* Al₂NiCo [P4/mmm], +3% biaxial strain in the (001) plane, other dimensions held: GGA-PBEsol density of electronic states g(E) within roughly 0.2 eV on either side of the Fermi level 0.506 states/eV per atom, ⟨v_F⟩ 4.538 10⁵ m/s, spin polarisation near the Fermi level 12.88 %, maximum local spin moment 0.500 μB, average in-plane normal stress (+ tensile, − compressive) 8.916 GPa
* ordered AlAs₀.₅Sb₀.₅ [R3m], +2% uniaxial strain along [11-20]: r²SCAN average transverse strain -0.481 %